Simulation summary

Crystal & Case & Functional & Remark & ⟨d⟩ of the stretching bonds [Å] & Cartesian interatomic force constant along the bond [eV/Å²] \\
\hline
hydroxylated α-cristobalite SiO$_2$(101) (single silanols, 4.9 OH/nm²) & band of the Zr-O stretch of OH bonded to Zr (mixed with the motion of the slab's own bonds; one mode per cell) at the reacting site after the step Zr-O-H* + HfCl4 → Zr-O-HfCl3* + HCl (earlier: ZrCl4 binds at O-H and loses Cl as HCl, then H2O replaces the grafted group's Cl with OH, releasing HCl (three times)), 1.6 nm² cell & r²SCAN+rVV10 & the product may have lower forms & 1.974 & 17.9 \\